First-principles data

When missing oxygen atom in amorphous In-Ga-Zn oxide with In, Ga and Zn in the atomic ratio 2:1:2 (27 sampled sites that can trap electrons, Fermi level at the conduction band minimum) is calculated with r2SCAN (remark: a learned potential made the glass; not checked against measurements), the share of sites whose stable charge is 0 is 11 %.

We ran HISS on vacant O site in amorphous In–W oxide (In:W = 5:1) (23 sampled sites that can trap electrons, Fermi level at the conduction band minimum) (remark: a learned potential made the glass; not checked against measurements; single trapped electrons weren't searched, and may be lower in hybrids) and found that its share of sites whose stable charge is 0 is 65 % and its share of sites whose stable charge is +2 is 35 %.